Calculated properties

Within ωB97M-V/SMD//B3LYP-D4, hydrolytic Si–N scission by the acid H₃O⁺(aq) in a Si(NH₂)F₂-N(SiH₃)₂ cluster representing silicon nitride (3 further explicit waters, etchant at 1 mol/L, associative path) (remark: this method missed its lab check) is found to have a relative Gibbs energy of TS4 (Si-N bond breaking, 25 °C, separated reactants set to zero) of 15.5 kJ/mol and a G(product complex) − G(separated reactants) at 25 °C of -47.2 kJ/mol.
Within ωB97M-V/SMD//B3LYP-D4, In–As bond cleavage in In(OH)₂(H₂O)-AsH₂ (a cluster model of InAs) by H₂SO₄ in aqueous solution (3 further explicit waters, etchant at 1 mol/L, its parts already together, a path on which the metal first binds the new group) (remark: this method missed its lab check; no saddle was found, so a constrained structure stands in for it; includes the metal's uptake of water; the metal may hold too few waters) is found to have a relative Gibbs energy of TS4 (In-As bond breaking, 25 °C, separated reactants set to zero) of -15.6 kJ/mol.